Simulation summary

Formula & Case & Functional & Remark & Result \\
\hline
gaseous PtCl & name: platinum monochloride & ωB97M-V without VV10//ωB97X-D3(BJ) & not checked against measurements & average static electronic dipole polarizability 7.82 Å3 \\
2×1-reconstructed clean Si(001) & reaction S (adatom) + Si (top layer) → S (top layer) + Si (adatom) (incorporation of an adatom), 2.36 nm² supercell & r²SCAN+rVV10 & not checked against measurements & incorporation energy, with negative values meaning that incorporation is favored 0.56 eV \\